Mn in hcp Ru at the symmetric tilt grain boundary with boundary plane (10-12) and rotation axis [1-210], Ru-site substitution, d = 3.4 Å from the GB plane, GB area per solute 0.69 nm² / r2SCAN (remark: this method missed its lab check) / segregation energy from a substitutional site in bulk Ru (negative if bound) -0.09 eV